{"formula": "Si(111), with one H on each top Si atom", "case": "band of the skeletal bend at Mo bonded to Cl, two O and Si (mixed with the motion of the slab's own bonds; Mo-Cl stretch of Cl bonded to Mo; one mode per cell) at the reacting site after the step Si-H* + MoO2Cl2 → Si-MoO2Cl* + HCl, 1.2 nm² cell", "xc": "r2SCAN+rVV10", "remark": "not checked against measurements; this method's intensities are noisy on Si and Ge, and weak ones by twofold or more; the product may have lower forms; less sure, as it couples to atoms that were held", "IR intensity per cell from the dynamic dipole normal to the surface [km/mol]": 0.5}
{"formula": "amorphous Si3N4 with 4.3 NH2 and 4.3 NH per nm²", "case": "band of the rock of NH2 bonded to Si (the higher in wavenumber of 2 such; one mode per cell), 1.2 nm² cell", "xc": "PBEsol", "remark": "not checked against measurements; one small patch, and a learned potential made the glass; rough, from few k-points", "per-cell infrared absorption intensity summed over x and y in the surface plane [km/mol]": 330}